* HOAc on an otherwise adsorbate-free Co(0001) facet, adsorbed as the whole molecule, 1.19 per square nanometre: r2SCAN+rVV10 shortest interfacial O-Co bond, adsorbate O to substrate Co 2.06 angstrom, maximum change in C–O bond length upon adsorption -0.051 angstrom, maximum change in O–H bond length upon adsorption 0.032 angstrom, largest change in C-C bond length on adsorption -0.017 angstrom
* HCHO on an initially clean (111) surface of CoSi2, topmost layers Si-Co-Si, adsorbed as the whole molecule, 0.91 per square nanometre: r2SCAN+rVV10 shortest interfacial O-Co bond, adsorbate O to substrate Co 2.02 angstrom, shortest interfacial C-Si bond, adsorbate C to substrate Si 1.99 angstrom, shortest interfacial O-Si bond, adsorbate O to substrate Si 1.74 angstrom, maximum change in C–O bond length upon adsorption 0.259 angstrom, maximum change in C–H bond length upon adsorption -0.018 angstrom